First-principles data

With r2SCAN+rVV10, we obtain for Sr2LaAl2Sb4 (C2/m) an average imaginary part of the interband relative permittivity (800–2500 nm) of 7.6.
Calculations on MoAlB MAB phase (Cmcm) with r²SCAN yield an average imaginary part of the interband relative permittivity (800–2500 nm) of 17.